DFT results

Calculations on a slab cut parallel to the (001) plane of AuY5Te4 (thickness ≈ 9 Å, indices referred to the ordered cell, In substituted for the outermost Y) with GGA-PBEsol yield a D(E) averaged from about 0.2 eV below to about 0.2 eV above EF of 0.402 states/eV per atom.
With GGA-PBEsol, we obtain for MgYAgAu [I4/mmm] a D(E) averaged from about 0.4 eV below to about 0.4 eV above EF of 0.559 states/eV per atom, a Hill shear modulus of 30.91 GPa, a VRH-averaged elastic modulus E of 82.16 GPa, a highest Γ-point phonon frequency of the simulation cell of 229.0 1/cm, an E_mix (ref. MgYAu2 and MgYAg2, both P4/mmm) of -9.676 meV/atom and a Voigt-Reuss-Hill Poisson ratio ν_VRH of 0.329.
With HSEsol+SOC, we obtain for a two-dimensional crystal of SnAs [R3m] (number of layers: 2) a VBM depth below vacuum of 5.17 eV.
With optB88-vdW, we obtain for Mn2Se3 [R-3] a calculated VBM–CBM gap of 0.00 eV.
With r²SCAN, we obtain for a neutral Ta-on-W antisite defect in WTaZr2C4 [P2/m] (32-atom supercell) an average nearest-neighbor outward relaxation at the defect site of 0.009 Å and a maximum host-atom displacement of 0.019 Å.
Calculations on the (100) surface of PuOs2Si2 [I4/mmm] (4.1 Å film) with DFT-LDA yield a workfunction of 4.62 eV.
With B1WC, we obtain for Ga9TeSe5S3 [P3] (two widely spaced dopants) a calculated widest DOS gap near the Fermi level EF of 1.683 eV and a calculated energy of the lowest unoccupied state relative to the highest occupied state of 1.683 eV.
Calculations on N substituting for O (site 1 of 2) in Na5NpO6 [C2/m] (1 in 18) with HSE (remark: doubtful: it includes the strain energy of another functional's geometry) yield a substitution energy of 5.42 eV.
Calculations on Al2VTi3N2 [P3m1] with GGA-PBEsol yield a D(E) averaged from about 0.2 eV below to about 0.2 eV above EF of 0.538 states/eV per atom, a Hill shear modulus of 128.7 GPa, a VRH-averaged elastic modulus E of 308.5 GPa, an elastic stiffness c11 of 333.2 GPa, an elastic stiffness c12 of 75.74 GPa and an elastic stiffness c13 of 98.76 GPa.
Calculations on AuAg3 [I4/mmm] with r²SCAN yield a lattice parameter a of 4.106 Å and a length of lattice vector c of 8.227 Å.
With HSE, we obtain for a neutral Zn vacancy (next to 2 S and 2 Se) in MgZn2S2Se [Cm] (36-atom cell, from the pure elements) (remark: doubtful: it includes the strain energy of another functional's geometry) a formation enthalpy of 4.83 eV.
With r²SCAN, we obtain for a substitutional W impurity at the Ta site (site 1 of 2) in IrTa [Pmma] (site fraction 1/12) a lattice parameter a of 13.76 Å, a lattice constant b of 2.852 Å, a length of lattice vector c of 4.825 Å, an average distance from the dopant site to its 12 nearest neighbors of 2.798 Å and a volume change per atom of -0.524 %.